Computed values

Crystal & Space group & Case & Theory & Remark & κ_ph at T = 200 K [W m-1 K-1] & κ_ph at T = 400 K [W m-1 K-1] & κ_ph at T = 600 K [W m-1 K-1] \\
\hline
InN & - & C_{In}, q = +1, C relaxed off-site, no electron–phonon scattering, defect density 1e20 cm⁻³, isotropic average & PBEsol (partly with r2SCAN force constants) + T-matrix and Boltzmann transport & the same calculation in r2SCAN missed its lab check on dopants that give free carriers; the defect's scattering is probably a little low; from a small supercell, whose images affect the defect strongly; the host's gap nearly or wholly closes in this functional & 31.7 & 21.1 & 16.6 \\
AlN & - & Mg_{i}, isotropic average, with 1e20 neutral defects per cm³ & PBEsol (partly with r2SCAN force constants) + T-matrix and Boltzmann transport & the same calculation in r2SCAN missed its lab check & 150 & 82.1 & 61.0 \\
Si & - & Ru_{i}, neutral defect with 2 unpaired electrons, concentration 1 × 10²⁰ cm⁻³ & r2SCAN + T-matrix and Boltzmann transport & this method missed its lab check; leaves out scattering by the defect's spin or reorientation & 95.3 & 54.8 & 39.5 \\
β-Si3N4 & - & Rh_{Si}, charge state +1, free-carrier scattering neglected, defect concentration 1 × 10²⁰ cm⁻³, directionally averaged & HSE06 (partly with r2SCAN force constants) + T-matrix and Boltzmann transport & the same calculation in r2SCAN missed its lab check on dopants that give free carriers; the defect's scattering is probably a little low; may not be converged in the phonon mesh; this method makes the pure crystal's conductivity far too high & 82.0 & 51.7 & 39.1 \\
bixbyite In2O3 & Ia-3 & Na on In's site, C2-symmetric In site, charge -2, no free-carrier scattering, 1e20 defects/cm³ & HSE06 (partly with r2SCAN force constants) + T-matrix and Boltzmann transport & the same calculation in r2SCAN missed its lab check on dopants that give free carriers; the defect's scattering is probably a little low; the change in the bonds probably reaches beyond the atoms calculated & 19.1 & 8.70 & 5.94 \\
GaAs & - & Mn_{i}, defect charge +2, spin moment 5 μ_B, concentration 1·10²⁰ cm⁻³, neglecting scattering by free electrons and holes & HSE06 (partly with r2SCAN force constants) + T-matrix and Boltzmann transport & the same calculation in r2SCAN missed its lab check on dopants that give free carriers; the defect's scattering is probably a little low; leaves out scattering by the defect's spin or reorientation & 45.4 & 24.5 & 16.7 \\